Relaxed structures from a DFT study of the aqueous equilibrium [Co(H2O)6]²⁺ + C10H8N2 ⇌ [Co(C10H8N2)(H2O)4]²⁺ + 2 H2O; ligand, in any protonation state: 2,2′-bipyridine

They can include metastable forms and fragments. Learned potentials proposed many of the starting structures.

A dissolved species (10 C, 1 Co, 16 H, 2 N and 4 O atoms, charge +2, quartet), relaxed in B3LYP-D4 in a continuum of water:
33
pbc="F F F"
Co -1.403 -0.13 0.346
N -0.136 0.069 -1.322
C -0.548 0.134 -2.595
C 0.344 0.254 -3.66
C 1.71 0.307 -3.378
C 2.137 0.241 -2.052
C 1.183 0.121 -1.036
C 1.532 0.045 0.404
C 2.848 0.091 0.878
C 3.075 0.014 2.252
C 1.989 -0.109 3.119
C 0.707 -0.15 2.573
N 0.49 -0.075 1.254
H -1.625 0.087 -2.765
H -0.032 0.303 -4.683
H 2.441 0.401 -4.184
H 3.199 0.281 -1.816
H 3.685 0.188 0.189
H 4.096 0.049 2.64
H 2.123 -0.173 4.2
H -0.175 -0.245 3.209
O -1.33 -2.275 0.38
O -1.644 1.988 0.537
O -2.667 -0.326 2.083
O -3.259 -0.265 -0.717
H -2.08 -2.721 -0.047
H -0.535 -2.671 -0.011
H -0.96 2.532 0.115
H -2.492 2.348 0.229
H -2.36 -0.957 2.754
H -2.828 0.501 2.564
H -3.459 0.452 -1.341
H -4.024 -0.309 -0.12

A dissolved species (10 C, 1 Co, 14 H, 2 N and 3 O atoms, charge +2, quartet), relaxed in B3LYP-D4 in a continuum of water:
30
pbc="F F F"
Co -0.675 -0.879 1.164
N 0.103 -0.99 -0.8
C 0.124 -2.089 -1.562
C 0.635 -2.082 -2.86
C 1.135 -0.883 -3.369
C 1.112 0.262 -2.573
C 0.586 0.176 -1.28
C 0.509 1.322 -0.344
C 0.972 2.605 -0.649
C 0.847 3.615 0.305
C 0.264 3.326 1.539
C -0.172 2.025 1.777
N -0.051 1.055 0.859
H -0.282 -3 -1.116
H 0.635 -2.999 -3.451
H 1.542 -0.835 -4.382
H 1.496 1.207 -2.956
H 1.427 2.814 -1.616
H 1.205 4.623 0.081
H 0.148 4.088 2.31
H -0.631 1.745 2.727
O -1.357 -0.781 3.132
O -2.539 -1.293 0.382
O 0.744 -2.259 1.754
H -2.063 -0.142 3.324
H 1.201 -2.833 1.117
H -2.653 -1.626 -0.523
H -1.646 -1.618 3.532
H -3.193 -1.754 0.933
H 0.58 -2.798 2.546

A dissolved species (10 C, 1 Co, 16 H, 2 N and 4 O atoms, charge +2, quartet), relaxed in B3LYP-D4 in a continuum of water:
33
pbc="F F F"
Co -0.206 -0.919 -1.099
N 1.259 0.156 -0.038
C 2.564 0.17 -0.339
C 3.488 0.911 0.396
C 3.026 1.659 1.48
C 1.666 1.644 1.791
C 0.798 0.877 1.006
C -0.664 0.796 1.248
C -1.309 1.47 2.29
C -2.689 1.333 2.434
C -3.394 0.529 1.536
C -2.683 -0.111 0.522
N -1.357 0.02 0.386
H 2.874 -0.43 -1.196
H 4.543 0.896 0.119
H 3.717 2.253 2.081
H 1.291 2.225 2.632
H -0.745 2.092 2.983
H -3.209 1.851 3.242
H -4.473 0.396 1.612
H -3.188 -0.751 -0.204
O -0.557 0.708 -2.451
O 0.138 -2.658 0.093
O -1.782 -1.999 -2.067
O 1.033 -1.856 -2.609
H -1.473 -2.494 -2.843
H 1.282 -1.274 -3.344
H -0.253 0.59 -3.365
H 0.512 -3.432 -0.358
H -0.217 1.574 -2.173
H 1.87 -2.222 -2.28
H -2.532 -1.469 -2.381
H 0.672 -2.538 0.895

A dissolved species (10 C, 1 Co, 16 H, 2 N and 4 O atoms, charge +2, quartet), relaxed in B3LYP-D4 in a continuum of water:
33
pbc="F F F"
Co -1.394 0.006 -0.329
N -0.004 0.769 1.059
C -0.299 1.605 2.063
C 0.671 2.084 2.942
C 1.992 1.673 2.76
C 2.298 0.799 1.717
C 1.27 0.358 0.877
C 1.489 -0.58 -0.251
C 2.742 -1.107 -0.582
C 2.844 -1.985 -1.661
C 1.697 -2.318 -2.383
C 0.483 -1.754 -1.994
N 0.387 -0.912 -0.958
H -1.345 1.898 2.168
H 0.389 2.764 3.747
H 2.782 2.027 3.426
H 3.323 0.466 1.565
H 3.627 -0.838 -0.009
H 3.815 -2.405 -1.933
H 1.734 -3.001 -3.233
H -0.444 -1.983 -2.524
O -1.9 -1.619 0.97
O -2.691 -0.939 -1.765
O -1.058 1.567 -1.755
O -3.165 1.027 0.357
H -2.775 -1.566 1.388
H -3.049 1.954 0.623
H -2.651 -0.559 -2.657
H -1.75 2.246 -1.817
H -0.221 2.051 -1.669
H -3.885 1.04 -0.294
H -1.276 -1.798 1.692
H -3.636 -0.969 -1.541

A dissolved species with 12 outer waters (10 C, 1 Co, 40 H, 2 N and 16 O atoms, charge +2, quartet), relaxed in B3LYP-D4 in a continuum of water:
69
pbc="F F F"
Co 0.589 0.203 0.124
N 1.832 1.405 1.346
C 3.121 1.655 1.094
C 3.887 2.497 1.9
C 3.276 3.091 3.006
C 1.933 2.825 3.268
C 1.229 1.971 2.412
C -0.203 1.631 2.596
C -0.966 2.096 3.674
C -2.306 1.725 3.766
C -2.854 0.899 2.783
C -2.03 0.474 1.742
N -0.744 0.832 1.652
H 3.546 1.165 0.217
H 4.935 2.678 1.659
H 3.84 3.757 3.662
H 1.443 3.282 4.127
H -0.522 2.737 4.434
H -2.915 2.078 4.601
H -3.898 0.583 2.816
H -2.411 -0.18 0.958
O 0.055 1.894 -1.131
O 1.253 -1.529 1.185
O -0.892 -0.936 -0.887
O 2.101 -0.265 -1.312
H -0.687 -1.546 -1.64
H 1.891 0.045 -2.221
H 0.477 1.797 -2.018
H 1.955 -2.045 0.727
H 0.323 2.774 -0.762
H 2.358 -1.213 -1.336
H -1.604 -0.342 -1.21
H 1.481 -1.416 2.145
O 0.431 -4.34 -1.103
H -0.096 -4.067 -0.324
H 0.075 -3.791 -1.838
O 1.386 -1.188 3.834
H 0.472 -1.552 3.941
H 1.956 -1.773 4.355
O -0.374 -0.569 -4.878
H -0.264 -0.683 -5.834
H -1.319 -0.304 -4.739
O 1.22 1.107 -3.488
H 1.809 1.617 -4.063
H 0.653 0.553 -4.085
O -1.17 -2.217 3.853
H -1.242 -2.537 2.924
H -1.821 -1.502 3.921
O 2.673 -2.877 -0.697
H 1.931 -3.515 -0.871
H 3.495 -3.388 -0.723
O -3.325 -2.624 -3.522
H -3.322 -1.663 -3.741
H -3.89 -2.704 -2.738
O -0.973 -3.086 1.167
H -0.132 -2.566 1.189
H -1.529 -2.545 0.581
O -2.507 1.166 -1.715
H -3.188 1.518 -1.124
H -1.669 1.64 -1.492
O -0.62 -2.621 -3.004
H -0.349 -2.009 -3.724
H -1.59 -2.745 -3.154
O -2.932 0.041 -4.148
H -2.839 0.545 -3.301
H -3.533 0.557 -4.706
O 0.723 4.257 0.014
H 1.595 4.223 0.44
H 0.773 5.017 -0.586
